DFT (r2SCAN) predicts that tetragonal lithium nickel iron oxide LiNiFe2O4 (I-4m2) (remark: the magnetic order is undecided) has a magnetic moment of 0.0 Bohr magnetons per atom. DFT (r2SCAN) predicts that Li2Cu2O3 (C2/c) has a magnetic moment of 0.0 Bohr magnetons per atom. r2SCAN+rVV10 predicts that monoclinic BrO2P (Cc) has a magnetic moment of 0.0 Bohr magnetons per atom. r2SCAN+rVV10 gives inverse spinel CuFe2O4 (Imma) a magnetic moment of 0.1 Bohr magnetons per atom. Experimentally, CuFe2O4 (phase not stated) has a saturation moment per atom of 0.186 μB (0 K, annealed at 360 °C). r2SCAN+rVV10 predicts that tetragonal potassium zinc telluride K2Zn3Te4 (P42/nnm) has a magnetic moment of 0.0 Bohr magnetons per atom. DFT (r2SCAN) predicts that half-Heusler PtSnTi has a magnetic moment of 0.0 Bohr magnetons per atom. DFT (PBE) predicts that orthorhombic cesium tantalum telluride Cs3Ta2Te6 (Cmmm) has a magnetic moment of 0.0 Bohr magnetons per atom. DFT (PBE) gives CsHgCl3 (P213) a magnetic moment of 0.0 Bohr magnetons per atom.